With r2SCAN, we obtain for PbP (Pmma) a magnetic moment of 0.00 μB per atom.
With r2SCAN, we obtain for FeCo4Ga intermetallic (C2/m, monoclinic) a bulk modulus of 180 GPa.
Calculations on CuRhTe2 (P-3m1) with r2SCAN yield a formation energy of -0.24 eV per atom.
With r2SCAN, we obtain for the cesium zinc gallium telluride CsZnGaTe3 (C2/c, monoclinic) a density of 4.95 g/cm³, an energy above competing phases of -3 meV/atom and a cohesive energy of 2.76 eV/atom.
Calculations on a (021)-oriented surface of Ti3SeS5 (Pmn21, orthorhombic) with r2SCAN+rVV10 yield a surface energy of 0.35 J/m².
Calculations on the potassium indium selenide K5InSe4 (Pbca, orthorhombic) with HSE06 yield a theoretical least direct gap of 2.80 eV.
Calculations on the molybdenum technetium silicide Mo3Tc2Si3 (Ibam, orthorhombic) (spin-orbit: if heavy) with r2SCAN yield a logarithmic mean energy of the phonons that couple in r2SCAN, with any correction for spin-orbit coupling of 17.5 meV, a London penetration depth without defects in r2SCAN, with any correction for spin-orbit coupling of 89 nm, a coherence length without defects in r2SCAN, with any correction for spin-orbit coupling of 14 nm, a spread of the superconducting gap over the Fermi surface in r2SCAN, with any correction for spin-orbit coupling of 53 % and a product of λ and the phonons' mean square energy in r2SCAN, with any correction for spin-orbit coupling of 441 meV².
Calculations on the (10-13) surface of ZnGaON (P3m1) with r2SCAN (remark: may be polar) yield a surface energy of 1.98 J/m².
Calculations on the (112) surface of Ti5SnTe2 (I4/mcm) with r2SCAN+rVV10 yield a surface energy of 1.32 J/m².
With r2SCAN, we obtain for the (110) surface of AlF3 (Cmcm) an ionization energy of 10.54 eV.
With r2SCAN+rVV10, we obtain for the rubidium vanadium chloride RbVCl6 (C2/c, monoclinic) a density of 2.93 g/cm³, an energy above competing phases of 13 meV/atom and a cohesive energy of 3.28 eV/atom.
Calculations on the manganese cobalt silicide MnCoSi3 (Pbcn, orthorhombic) with r2SCAN yield a theoretical band gap of 0.38 eV.
With r2SCAN+rVV10, we obtain for the (110) surface of PbGa2Te4 (I422) a surface energy of 0.30 J/m².
With r2SCAN, we obtain for the magnesium tantalum oxide MgTa2O4 (Pnnm, orthorhombic) a formation energy of -2.72 eV per atom.
Calculations on a (311)-oriented surface of PrOs2 intermetallic (Fd-3m, cubic) with r2SCAN yield a surface energy of 1.78 J/m².
Calculations on the radium titanium oxide RaTiO3 (R3m, rhombohedral) with r2SCAN (remark: without LO-TO splitting) yield a highest zone-center phonon of 574 cm⁻¹.
Calculations on Sr2BeAl intermetallic (R3m, rhombohedral) with r2SCAN+rVV10 yield a volume of 33.4 Å³ per atom.
With HSEsol, we obtain for Ba2AgBi intermetallic (Fm-3m, cubic) a theoretical band gap of 0.26 eV.
With r2SCAN+rVV10, we obtain for a (001)-oriented surface of Mg6Be24Se25S5 (Pm, monoclinic) a surface energy of 0.63 J/m².
With r2SCAN+U, we obtain for sodium cuprate(III) (Pnnm, orthorhombic) a formation energy of -1.11 eV per atom.
Calculations on MgNiP2O7 (P1, triclinic) with r2SCAN+U, with HSE06's ε∞ yield a largest longitudinal piezoelectric voltage coefficient of 104.4 mV m/N and a largest coupling of a longitudinal thickness vibration of 5.1 %.
Calculations on the calcium indium antimonide Ca2InSb13 (Fm-3m, cubic) with r2SCAN+rVV10 yield a formation energy of -0.15 eV per atom.
With PBEsol, with the gap widened to HSE06's, we obtain for the rubidium potassium gold bromide Rb3KAu3Br (R-3m, rhombohedral) (carriers: holes) an electronic permittivity with the gap widened to HSE06's of 5.0 and a static permittivity with the gap widened to HSE06's of 11.2.
Calculations on Sr2Se7O16 (P1, triclinic) with r2SCAN yield a volume of 17.2 Å³ per atom.
Calculations on Zn2AuGaTe4 (I-42m) (temperature: 600, bands: hse06, carriers: holes, doping: 19) with perturbation theory (r2SCAN) yield an electronic permittivity, as AMSET was given it of 10.5.
Calculations on indium orthovanadate (I41/amd, tetragonal) with HSE06 yield a theoretical band gap of 4.16 eV.
Calculations on the magnesium mercury zinc sulfide Mg2HgZnS4 (I-42m, tetragonal) (temperature: 300) with Boltzmann equation in PET-MAD, on a structure that the potential relaxed and DFT didn't yield a share of the lattice thermal conductivity that is tunnelling between modes at 300 K by the Boltzmann equation in a learned potential of 3.43 %, a share of the heat-carrying phonons' scattering that is by four-phonon collisions at 300 K by the Boltzmann equation in a learned potential of 18.9 %, a free path beyond which half of the heat is carried at 300 K by the Boltzmann equation in a learned potential of 41.3 nm, a lattice thermal conductivity along a at 300 K by the Boltzmann equation in a learned potential of 4.65 W/(m K), a lattice thermal conductivity along b at 300 K by the Boltzmann equation in a learned potential of 4.65 W/(m K) and a lattice thermal conductivity along c at 300 K by the Boltzmann equation in a learned potential of 3.05 W/(m K).
Calculations on the scandium selenide ScSe2 (C2/m, monoclinic) with Boltzmann equation in r2SCAN yield a share of the lattice thermal conductivity that is tunnelling between modes at 300 K by the Boltzmann equation in r2SCAN of 2.21 %, a ratio of the best direction's lattice thermal conductivity to the worst's at 300 K by the Boltzmann equation in r2SCAN of 2.73, a lattice thermal conductivity in its worst direction at 300 K by the Boltzmann equation in r2SCAN of 2.80 W/(m K), a mean width of the phonons, as a share of their frequency, in r2SCAN at 300 K of 1.5 % and a mean lattice thermal conductivity in r2SCAN at 300 K of 5.76 W/(m K).
With r2SCAN, we obtain for HfSn2O6 (Pnnm) (temperature: 300, grain: 20) a lattice thermal conductivity along c at 300 K by the Boltzmann equation in r2SCAN of 39.55 W/(m K).
Calculations on a (10-17)-oriented surface of Y2ThGe4Si8O4 (R-3m, rhombohedral) with r2SCAN yield a surface energy of 1.22 J/m².
When GeSe2 (P21/c) is measured, the band gap is 2.5 eV (crystalline). When GeSe2 (amorphous) is measured, the density is 4.16 g/cm³ (293 K). Calculations on germanium(IV) selenide (C2/c, monoclinic) with HSE06+D3 yield a theoretical least direct gap of 2.10 eV and a density of 4.66 g/cm³.
With r2SCAN, we obtain for a (10-11)-oriented surface of TiMo2 intermetallic (P-3m1, trigonal) a surface energy of 2.76 J/m².